Relaxed structures from a DFT study of H on Te's site in Mg3CdTe4 (P-43m)

They can include metastable forms and reference structures, such as a clean host or a free molecule. Learned potentials proposed many of the starting structures, and made any amorphous part.

A periodic cell (Cd6HMg18Te23, charge +1), relaxed in HSE06:
48
Lattice="6.4584 -6.4584 6.4584 6.4584 -6.4584 -6.4584 6.4584 12.9167 0" pbc="T T T"
H 9.13 -4.841 -4.823
Te 11.314 -1.689 -4.79
Te 8.042 1.589 -4.802
Te 11.21 4.824 -4.784
Mg 9.745 -6.128 -3.547
Mg 9.741 0.018 -3.271
Mg 9.58 6.518 -3.268
Mg 6.439 3.207 -3.183
Mg 12.938 3.282 -3.204
Mg 6.039 -2.808 -2.856
Te 8.151 -7.856 -1.849
Te 11.2 -11.194 -1.686
Te 11.34 -4.842 -1.662
Te 8.186 -1.672 -1.659
Te 14.606 -1.616 -1.616
Te 4.83 1.567 -1.58
Te 11.295 1.658 -1.642
Te 8.107 4.806 -1.629
Te 11.202 8.085 -1.609
Cd 12.975 -6.516 -0.06
Mg 16.02 3.352 -0.099
Cd 6.487 -6.463 -0.042
Mg 9.759 -3.287 0.014
Mg 16.093 -3.287 0.039
Cd 6.551 -0.033 -0.001
Cd 12.89 -0.027 -0.028
Mg 9.69 3.197 0.036
Cd 6.418 6.406 -0.038
Mg 9.641 9.684 0.081
Mg 3.29 2.892 0.34
Te 14.509 1.691 1.55
Te 11.191 -8.029 1.576
Te 8.044 -4.779 1.611
Te 4.837 -1.602 1.621
Te 11.294 4.857 1.613
Te 7.999 8.092 1.619
Te 11.294 -1.656 1.654
Te 8.146 1.555 1.696
Mg 9.631 -6.373 3.21
Mg 12.871 3.199 3.202
Mg 9.641 6.487 3.161
Mg 6.489 -3.162 3.255
Mg 9.674 -0.135 3.341
Mg 6.542 3.229 3.254
Te 11.252 1.62 4.837
Te 14.552 4.814 4.805
Te 8.192 -1.865 5.037
Cd 12.45 6.092 6.047

A periodic cell (Cd6HMg18Te23, net moment 1 μB), relaxed in HSE06:
48
Lattice="6.4584 -6.4584 6.4584 6.4584 -6.4584 -6.4584 6.4584 12.9167 0" pbc="T T T"
Cd 6.355 -6.094 -6.146
H 9.305 -4.838 -4.801
Te 11.309 -1.684 -4.797
Te 8.07 1.603 -4.819
Te 11.201 4.868 -4.798
Mg 9.795 -6.18 -3.553
Mg 6.264 -3.39 -3.423
Mg 9.681 -0.046 -3.244
Mg 12.877 3.294 -3.238
Mg 9.564 6.486 -3.25
Te 8.106 -7.841 -1.886
Te 8.07 -1.864 -1.834
Te 11.251 1.642 -1.653
Te 11.203 -11.199 -1.637
Te 11.352 -4.874 -1.645
Te 14.547 -1.602 -1.615
Te 4.849 1.554 -1.624
Te 8.047 4.802 -1.621
Te 11.174 8.102 -1.64
Te 1.489 -1.43 -1.442
Mg 9.546 -9.538 -0.155
Cd 6.442 -6.435 -0.06
Cd 6.531 -0.164 -0.118
Cd 12.971 -6.556 -0.016
Mg 9.699 -3.297 -0.045
Mg 16.119 -3.226 0.013
Cd 12.889 0.046 0.026
Mg 9.649 3.19 0.03
Cd 6.418 6.457 0
Mg 9.608 9.761 -0.003
Mg 3.328 2.871 0.307
Te 11.179 -8.082 1.581
Te 8.075 -4.835 1.624
Te 4.867 -1.663 1.617
Te 11.248 -1.658 1.612
Te 8.091 1.497 1.634
Te 14.497 1.773 1.618
Te 11.265 4.85 1.603
Te 8.043 8.12 1.633
Mg 12.878 -3.25 3.226
Mg 6.523 3.2 3.237
Mg 9.668 6.486 3.213
Mg 9.619 -6.484 3.279
Mg 6.486 -3.231 3.275
Mg 9.655 -0.125 3.325
Mg 12.889 3.344 3.317
Te 11.243 1.635 4.817
Te 8.207 -1.881 5.029

A periodic cell (Cd6HMg18Te23, charge -1), relaxed in HSE06:
48
Lattice="6.4584 -6.4584 6.4584 6.4584 -6.4584 -6.4584 6.4584 12.9167 0" pbc="T T T"
Cd 6.481 -5.617 -5.633
H 9.643 -4.874 -4.859
Te 11.213 4.902 -4.872
Te 11.315 -1.668 -4.815
Te 8.079 1.576 -4.846
Mg 9.793 -6.201 -3.572
Mg 6.327 -3.583 -3.593
Mg 12.82 3.326 -3.279
Mg 9.595 6.463 -3.267
Mg 9.665 -0.074 -3.235
Te 8.074 -7.845 -1.884
Te 8.036 -1.903 -1.871
Te 4.86 1.535 -1.67
Te 11.245 1.633 -1.655
Te 11.341 -4.891 -1.638
Te 14.528 -1.617 -1.635
Te 17.677 1.643 -1.57
Te 8.041 4.795 -1.628
Te 11.136 8.134 -1.645
Te 1.426 -1.358 -1.382
Mg 9.561 -9.554 -0.18
Mg 9.665 -3.303 -0.063
Cd 6.51 -0.202 -0.15
Cd 12.855 6.513 -0.084
Cd 12.916 -6.599 0.015
Mg 16.132 -3.215 0.01
Cd 12.897 0.043 0.025
Mg 9.654 3.191 0.033
Cd 6.431 6.48 -0.007
Mg 9.56 9.8 -0.042
Mg 3.355 2.868 0.268
Te 11.144 -8.108 1.615
Te 8.053 -4.838 1.624
Te 4.87 -1.691 1.609
Te 11.242 -1.672 1.601
Te 8.077 1.479 1.613
Te 14.485 1.769 1.625
Te 11.261 4.854 1.614
Te 8.035 8.133 1.638
Mg 12.898 -3.27 3.199
Mg 6.498 3.179 3.222
Mg 9.676 6.514 3.235
Mg 9.566 -6.524 3.294
Mg 6.425 -3.29 3.307
Mg 9.647 -0.133 3.319
Mg 12.928 3.392 3.351
Te 11.247 1.636 4.797
Te 8.176 -1.882 5.014

A periodic cell (Cd6HMg18Te23, net moment 1 μB), relaxed in HSE06 with forces of up to 0.18 eV/Å left:
48
Lattice="6.4584 -6.4584 6.4584 6.4584 -6.4584 -6.4584 6.4584 12.9167 0" pbc="T T T"
Cd 6.556 -6.18 -6.217
Te 11.253 4.858 -4.851
H 9.303 -4.774 -4.789
Te 11.28 -1.692 -4.828
Te 8.064 1.617 -4.834
Mg 9.717 -6.165 -3.575
Mg 9.713 0.003 -3.282
Mg 9.611 6.453 -3.305
Mg 6.425 3.202 -3.209
Mg 12.876 3.296 -3.246
Mg 6.066 -2.97 -3
Te 8.126 -7.879 -1.861
Te 11.311 -4.869 -1.665
Te 8.134 -1.714 -1.708
Te 14.56 -1.63 -1.636
Te 4.814 1.561 -1.615
Te 11.275 1.637 -1.648
Te 17.701 1.65 -1.629
Te 8.076 4.803 -1.637
Te 11.178 8.049 -1.608
Mg 16.044 3.307 -0.165
Cd 12.973 -6.514 -0.052
Cd 6.485 -6.476 -0.037
Mg 9.718 -3.304 -0.005
Mg 16.145 -3.231 0.006
Cd 6.512 -0.059 -0.028
Cd 12.907 -0.002 -0.005
Mg 9.671 3.195 0.016
Cd 6.431 6.435 -0.011
Mg 9.593 9.707 0.013
Mg 3.251 2.862 0.306
Te 11.174 -8.045 1.548
Te 8.04 -4.798 1.63
Te 11.268 -1.662 1.627
Te 4.82 -1.634 1.6
Te 14.515 1.713 1.581
Te 11.28 4.834 1.604
Te 8.032 8.088 1.648
Te 8.113 1.545 1.67
Mg 9.595 -6.455 3.239
Mg 6.488 3.218 3.235
Mg 9.688 6.476 3.216
Mg 6.414 -3.212 3.277
Mg 9.656 -0.136 3.327
Mg 12.895 3.262 3.26
Te 11.252 1.606 4.815
Te 14.471 4.896 4.89
Te 8.168 -1.87 5.006

A periodic cell (Cd6HMg18Te23, charge -3), relaxed in HSE06 with forces of up to 0.14 eV/Å left:
48
Lattice="6.4584 -6.4584 6.4584 6.4584 -6.4584 -6.4584 6.4584 12.9167 0" pbc="T T T"
Cd 6.638 -5.702 -5.435
Te 11.29 4.751 -4.856
H 8.007 -2.647 -4.805
Te 8.088 1.511 -4.815
Mg 9.611 -6.052 -3.868
Mg 6.657 -3.353 -3.775
Mg 9.772 6.423 -3.266
Mg 9.691 -0.167 -3.233
Mg 6.442 3.087 -3.171
Mg 12.926 3.219 -3.25
Te 8.168 -7.967 -1.868
Te 4.907 -4.771 -1.753
Te 11.292 -4.944 -1.674
Te 8.069 -1.791 -1.661
Te 14.595 -1.69 -1.635
Te 11.301 1.557 -1.639
Te 17.772 1.559 -1.57
Te 8.122 4.778 -1.65
Te 4.743 1.649 -1.511
Te 1.522 -1.515 -1.425
Mg 9.664 -9.639 -0.162
Cd 6.501 -6.467 -0.138
Mg 3.273 -3.208 -0.095
Cd 6.425 -0.101 -0.074
Cd 12.903 -6.622 -0.043
Mg 9.715 -3.341 -0.029
Mg 16.165 -3.32 0.039
Cd 12.957 -0.043 0.03
Mg 9.711 3.163 0.017
Cd 6.475 6.43 0.013
Mg 2.867 2.781 0.778
Te 11.128 -8.077 1.627
Te 8.085 -4.887 1.641
Te 4.863 -1.707 1.637
Te 11.312 -1.72 1.643
Te 8.114 1.527 1.639
Te 14.577 1.655 1.623
Te 4.88 4.755 1.613
Te 11.344 4.8 1.596
Te 8.152 8.067 1.609
Mg 6.452 3.157 3.24
Mg 9.764 6.464 3.239
Mg 6.44 -3.295 3.282
Mg 9.644 -0.166 3.294
Mg 13.015 3.3 3.314
Mg 9.633 -6.497 3.363
Te 11.294 1.581 4.772
Te 8.175 -1.865 4.947

A periodic cell (Cd6HMg18Te23, charge -2, net moment 1 μB), relaxed in HSE06 with forces of up to 0.11 eV/Å left:
48
Lattice="6.4584 -6.4584 6.4584 6.4584 -6.4584 -6.4584 6.4584 12.9167 0" pbc="T T T"
Cd 6.922 -5.907 -5.586
Te 11.329 4.807 -4.87
H 8.071 -2.76 -4.8
Te 8.044 1.534 -4.816
Mg 9.508 -6.209 -3.742
Mg 6.693 -3.354 -3.736
Mg 12.918 3.209 -3.273
Mg 9.746 6.414 -3.274
Mg 9.668 -0.135 -3.233
Mg 6.407 3.105 -3.147
Te 8.146 -8.007 -1.825
Te 4.941 -4.788 -1.805
Te 11.211 -4.918 -1.74
Te 8.046 -1.76 -1.66
Te 14.593 -1.681 -1.623
Te 11.295 1.566 -1.65
Te 8.118 4.772 -1.649
Te 11.389 -11.371 -1.479
Te 4.691 1.649 -1.471
Te 1.535 -1.534 -1.44
Mg 9.679 -9.659 -0.126
Cd 12.858 -6.567 -0.074
Cd 6.487 -6.462 -0.115
Mg 3.282 -3.242 -0.124
Mg 9.687 -3.311 -0.027
Cd 6.42 -0.086 -0.045
Cd 12.947 -0.034 0.025
Mg 9.715 3.171 0.018
Cd 6.491 6.413 0.023
Mg 16.164 -3.29 0.065
Mg 2.874 2.937 0.575
Te 11.178 -8.089 1.629
Te 8.078 -4.875 1.646
Te 4.816 -1.699 1.635
Te 11.304 -1.717 1.639
Te 8.113 1.537 1.641
Te 14.559 1.662 1.632
Te 4.861 4.754 1.629
Te 11.33 4.818 1.609
Te 8.176 8.055 1.618
Mg 6.467 3.17 3.243
Mg 9.632 -6.507 3.344
Mg 6.416 -3.293 3.287
Mg 9.677 -0.128 3.285
Mg 12.977 3.29 3.315
Mg 9.792 6.476 3.295
Te 11.295 1.586 4.82
Te 8.137 -1.8 4.913

A periodic cell (Cd6HMg18Te23, charge +1), relaxed in DD-RSH-CAM:
48
Lattice="6.4584 -6.4584 6.4584 6.4584 -6.4584 -6.4584 6.4584 12.9167 0" pbc="T T T"
H 9.139 -4.843 -4.827
Te 11.31 -1.693 -4.785
Te 8.046 1.592 -4.798
Te 11.207 4.821 -4.781
Mg 9.747 -6.126 -3.547
Mg 9.74 0.018 -3.27
Mg 9.581 6.517 -3.268
Mg 6.439 3.206 -3.183
Mg 12.936 3.283 -3.205
Mg 6.038 -2.81 -2.857
Te 8.155 -7.861 -1.854
Te 11.196 -11.191 -1.691
Te 11.337 -4.835 -1.665
Te 8.187 -1.678 -1.666
Te 14.61 -1.62 -1.62
Te 4.827 1.57 -1.581
Te 11.291 1.662 -1.646
Te 8.109 4.802 -1.633
Te 11.195 8.09 -1.613
Mg 9.564 -9.565 -0.1
Cd 12.974 -6.516 -0.059
Cd 6.486 -6.462 -0.042
Mg 9.757 -3.286 0.013
Mg 16.093 -3.287 0.04
Cd 6.554 -0.032 0
Cd 12.89 -0.027 -0.028
Mg 9.69 3.198 0.036
Cd 6.417 6.405 -0.036
Mg 9.64 9.685 0.081
Mg 3.291 2.891 0.342
Te 11.187 -8.032 1.581
Te 8.048 -4.775 1.616
Te 4.833 -1.604 1.623
Te 14.515 1.695 1.554
Te 11.29 4.853 1.618
Te 8.003 8.097 1.623
Te 11.29 -1.661 1.658
Te 8.15 1.56 1.7
Mg 9.631 -6.373 3.211
Mg 12.872 3.198 3.201
Mg 9.64 6.488 3.161
Mg 6.487 -3.162 3.255
Mg 9.675 -0.135 3.341
Mg 6.542 3.23 3.254
Te 11.248 1.624 4.834
Te 14.556 4.811 4.801
Te 8.196 -1.869 5.033
Cd 12.453 6.095 6.049

A periodic cell (Cd6HMg18Te23, net moment 1 μB), relaxed in DD-RSH-CAM:
48
Lattice="6.4584 -6.4584 6.4584 6.4584 -6.4584 -6.4584 6.4584 12.9167 0" pbc="T T T"
Cd 6.341 -6.088 -6.134
H 9.34 -4.849 -4.821
Te 11.31 -1.687 -4.793
Te 8.078 1.603 -4.818
Te 11.194 4.863 -4.799
Mg 9.793 -6.166 -3.561
Mg 6.25 -3.385 -3.411
Mg 9.564 6.484 -3.25
Mg 9.685 -0.048 -3.246
Mg 12.876 3.296 -3.242
Te 8.107 -7.841 -1.885
Te 8.074 -1.867 -1.841
Te 11.351 -4.867 -1.653
Te 11.252 1.643 -1.655
Te 14.552 -1.605 -1.621
Te 4.846 1.554 -1.618
Te 17.656 1.713 -1.641
Te 8.047 4.796 -1.625
Te 11.16 8.103 -1.638
Te 1.494 -1.433 -1.446
Mg 9.55 -9.539 -0.152
Cd 6.437 -6.433 -0.058
Cd 6.539 -0.162 -0.121
Cd 12.966 -6.551 -0.017
Mg 9.698 -3.299 -0.048
Mg 16.119 -3.227 0.01
Cd 12.889 0.039 0.023
Mg 9.655 3.192 0.028
Cd 6.419 6.455 -0.001
Mg 9.608 9.763 0.004
Mg 3.329 2.866 0.319
Te 11.174 -8.08 1.586
Te 8.075 -4.828 1.627
Te 4.866 -1.651 1.615
Te 11.246 -1.666 1.616
Te 8.1 1.501 1.636
Te 14.495 1.771 1.62
Te 11.263 4.847 1.612
Te 8.043 8.121 1.634
Mg 12.879 -3.257 3.226
Mg 6.527 3.201 3.234
Mg 9.666 6.487 3.211
Mg 9.617 -6.476 3.279
Mg 6.48 -3.229 3.276
Mg 9.659 -0.126 3.327
Mg 12.889 3.341 3.318
Te 11.242 1.635 4.818
Te 8.203 -1.883 5.03

A periodic cell (Cd6HMg18Te23, charge -1), relaxed in DD-RSH-CAM:
48
Lattice="6.4584 -6.4584 6.4584 6.4584 -6.4584 -6.4584 6.4584 12.9167 0" pbc="T T T"
Cd 6.478 -5.629 -5.647
Te 11.207 4.897 -4.867
Te 11.313 -1.673 -4.81
Te 8.083 1.582 -4.842
Mg 9.795 -6.195 -3.574
Mg 6.326 -3.576 -3.587
Mg 12.822 3.327 -3.279
Mg 9.593 6.465 -3.265
Mg 9.666 -0.073 -3.236
Te 8.079 -7.848 -1.888
Te 8.043 -1.902 -1.871
Te 4.857 1.54 -1.67
Te 11.241 1.637 -1.66
Te 11.338 -4.883 -1.641
Te 14.531 -1.622 -1.638
Te 17.672 1.649 -1.576
Te 8.044 4.79 -1.632
Te 11.13 8.138 -1.646
Te 1.433 -1.367 -1.39
Mg 9.56 -9.552 -0.177
Mg 9.665 -3.303 -0.062
Cd 6.512 -0.2 -0.147
Cd 12.855 6.512 -0.085
Cd 12.916 -6.598 0.015
Mg 16.132 -3.215 0.008
Cd 12.895 0.042 0.025
Mg 9.654 3.191 0.032
Cd 6.431 6.478 -0.007
Mg 9.561 9.799 -0.037
Mg 3.356 2.866 0.273
Te 11.138 -8.108 1.619
Te 8.055 -4.834 1.627
Te 4.865 -1.692 1.614
Te 11.239 -1.677 1.605
Te 8.082 1.486 1.618
H 3.197 1.576 1.594
Te 14.488 1.772 1.629
Te 11.256 4.85 1.617
Te 8.038 8.136 1.644
Mg 12.896 -3.271 3.2
Mg 6.499 3.18 3.222
Mg 9.674 6.512 3.235
Mg 9.568 -6.519 3.293
Mg 6.426 -3.288 3.307
Mg 9.647 -0.134 3.318
Mg 12.925 3.389 3.349
Te 11.242 1.638 4.795
Te 8.181 -1.885 5.011

A periodic cell (Cd6HMg18Te23, charge -2, net moment 1 μB), relaxed in DD-RSH-CAM with forces of up to 0.12 eV/Å left:
48
Lattice="6.4584 -6.4584 6.4584 6.4584 -6.4584 -6.4584 6.4584 12.9167 0" pbc="T T T"
Cd 6.914 -5.914 -5.594
Te 11.322 4.8 -4.865
H 8.071 -2.774 -4.804
Te 8.048 1.54 -4.813
Mg 9.516 -6.211 -3.738
Mg 6.697 -3.346 -3.737
Mg 12.919 3.208 -3.272
Mg 9.746 6.416 -3.273
Mg 9.668 -0.133 -3.233
Mg 6.406 3.106 -3.147
Te 8.149 -8.013 -1.827
Te 4.935 -4.781 -1.808
Te 11.211 -4.91 -1.74
Te 8.054 -1.761 -1.661
Te 11.291 1.57 -1.653
Te 8.121 4.767 -1.653
Te 14.595 -1.685 -1.626
Te 11.381 -11.367 -1.487
Te 4.689 1.655 -1.473
Te 1.541 -1.54 -1.446
Mg 9.68 -9.658 -0.123
Cd 12.859 -6.567 -0.071
Cd 6.486 -6.461 -0.115
Mg 3.282 -3.244 -0.121
Mg 9.687 -3.311 -0.025
Cd 6.42 -0.085 -0.044
Cd 12.946 -0.034 0.024
Mg 9.715 3.171 0.018
Cd 6.492 6.412 0.022
Mg 16.164 -3.29 0.062
Mg 2.873 2.947 0.58
Te 11.174 -8.09 1.633
Te 8.082 -4.873 1.649
Te 4.815 -1.705 1.637
Te 11.301 -1.721 1.642
Te 8.117 1.541 1.644
Te 14.561 1.665 1.636
Te 4.861 4.754 1.637
Te 11.326 4.813 1.612
Te 8.178 8.057 1.622
Mg 6.469 3.17 3.242
Mg 9.634 -6.504 3.344
Mg 6.418 -3.293 3.286
Mg 9.677 -0.129 3.284
Mg 12.974 3.289 3.314
Mg 9.79 6.473 3.293
Te 11.291 1.588 4.816
Te 8.138 -1.801 4.908

A periodic cell (Cd6HMg18Te23, charge -3), relaxed in DD-RSH-CAM with forces of up to 0.11 eV/Å left:
48
Lattice="6.4584 -6.4584 6.4584 6.4584 -6.4584 -6.4584 6.4584 12.9167 0" pbc="T T T"
Cd 6.633 -5.708 -5.444
Te 11.283 4.744 -4.851
H 8.01 -2.664 -4.805
Te 8.091 1.517 -4.812
Mg 9.62 -6.053 -3.865
Mg 6.658 -3.347 -3.778
Mg 9.772 6.425 -3.265
Mg 9.69 -0.165 -3.233
Mg 6.441 3.087 -3.172
Mg 12.927 3.219 -3.25
Te 8.169 -7.972 -1.87
Te 4.899 -4.765 -1.754
Te 11.293 -4.935 -1.673
Te 8.076 -1.793 -1.663
Te 8.126 4.773 -1.654
Te 14.597 -1.694 -1.639
Te 11.297 1.561 -1.643
Te 17.765 1.563 -1.578
Te 4.743 1.653 -1.516
Te 1.527 -1.521 -1.431
Mg 9.665 -9.639 -0.159
Cd 6.499 -6.465 -0.137
Mg 3.272 -3.21 -0.091
Cd 6.426 -0.101 -0.073
Cd 12.904 -6.623 -0.039
Mg 9.715 -3.34 -0.026
Mg 16.164 -3.321 0.036
Cd 12.956 -0.043 0.03
Mg 9.711 3.163 0.017
Cd 6.476 6.429 0.011
Mg 2.867 2.791 0.781
Te 11.123 -8.077 1.63
Te 8.088 -4.884 1.644
Te 4.862 -1.714 1.639
Te 11.309 -1.723 1.645
Te 8.119 1.532 1.642
Te 14.579 1.658 1.627
Te 4.882 4.757 1.622
Te 11.339 4.796 1.599
Te 8.152 8.068 1.613
Mg 6.454 3.157 3.24
Mg 9.761 6.461 3.237
Mg 6.441 -3.296 3.281
Mg 9.646 -0.165 3.292
Mg 13.012 3.299 3.314
Mg 9.633 -6.494 3.362
Te 11.291 1.583 4.77
Te 8.175 -1.864 4.94

A periodic cell (Cd6HMg18Te23, net moment 1 μB), relaxed in DD-RSH-CAM with forces of up to 0.20 eV/Å left:
48
Lattice="6.4584 -6.4584 6.4584 6.4584 -6.4584 -6.4584 6.4584 12.9167 0" pbc="T T T"
Cd 6.554 -6.179 -6.216
H 9.321 -4.776 -4.794
Te 11.276 -1.697 -4.824
Te 8.068 1.622 -4.831
Te 11.249 4.854 -4.849
Mg 9.718 -6.159 -3.577
Mg 9.712 0.002 -3.282
Mg 9.612 6.453 -3.305
Mg 6.424 3.2 -3.209
Mg 12.876 3.296 -3.246
Mg 6.069 -2.975 -3.005
Te 8.132 -7.883 -1.866
Te 11.308 -4.862 -1.668
Te 8.135 -1.72 -1.715
Te 11.271 1.641 -1.652
Te 14.562 -1.635 -1.64
Te 4.81 1.565 -1.615
Te 17.697 1.652 -1.633
Te 8.079 4.798 -1.641
Te 11.172 8.055 -1.611
Mg 16.046 3.307 -0.164
Cd 12.973 -6.514 -0.051
Cd 6.484 -6.476 -0.038
Mg 9.717 -3.303 -0.006
Mg 16.145 -3.231 0.005
Cd 6.514 -0.059 -0.027
Cd 12.906 -0.002 -0.005
Mg 9.671 3.195 0.016
Cd 6.431 6.434 -0.011
Mg 9.592 9.708 0.015
Mg 3.251 2.859 0.311
Te 11.169 -8.048 1.554
Te 8.043 -4.794 1.633
Te 11.264 -1.667 1.631
Te 4.815 -1.635 1.604
Te 14.519 1.718 1.586
Te 11.275 4.83 1.608
Te 8.117 1.55 1.674
Te 8.036 8.091 1.653
Mg 9.595 -6.453 3.24
Mg 6.488 3.218 3.235
Mg 9.687 6.475 3.216
Mg 6.414 -3.212 3.277
Mg 9.656 -0.136 3.327
Mg 12.893 3.262 3.26
Te 11.248 1.609 4.812
Te 14.474 4.894 4.888
Te 8.173 -1.875 5.004
